Computed values

PBEsol+U run on IrTiScO6 in P-31c finished: electronic contribution to the dielectric constant = 13.3, ε_0 − ε_∞ = 25.7, optical index n = 3.64, birefringence magnitude = 0.936, below-gap reflectance = 0.324, electronic polarizability = 19.1 Å³ per formula unit
r2SCAN+rVV10 run on BiCa3P in Pnma finished: phonon cut-off frequency ν_max = 345 cm⁻¹, frequency of the uppermost LO branch as q → 0 = 345 cm⁻¹, DOS-weighted average phonon frequency ω_av = 155 cm⁻¹, Debye temperature from the mean phonon frequency = 298 K, largest phonon band gap = 0 cm⁻¹, zero-point energy (ZPE) = 28.9 meV/atom
r2SCAN+U run on Co3NiLa4O12 in P-1, 600 K finished: upper cut-off frequency enclosing 50% of the integrated spectral thermal conductivity κ(ω) = 64 cm⁻¹, upper cut-off frequency enclosing 90% of the integrated spectral thermal conductivity κ(ω) = 288 cm⁻¹
r2SCAN+rVV10 run on Ba3Mg2Sb4 in C2/m finished: root-mean-square displacement of Ba along one axis at 0 K = 0.042 Å, root-mean-square displacement of Mg along one axis at 0 K = 0.061 Å, root-mean-square displacement of Sb along one axis at 0 K = 0.042 Å